First-principles data

Within r2SCAN, a Zn atom (bonded to 4 O; 3.43 Å from the defect) at interstitial H (charge +1; as a hydroxyl; nearest metals Ga at 2.5 Å, In at 2.7 Å, In at 2.7 Å, In at 2.8 Å and Zn at 3.1 Å) in amorphous InGaZnO₄ with a low mass density of 5.53 g cm⁻³ (remark: such values missed their lab check; a learned potential made the glass) is found to have a ⁶⁷Zn quadrupole coupling constant (C_Q) of 25.0 MHz and a η (EFG) of 0.20.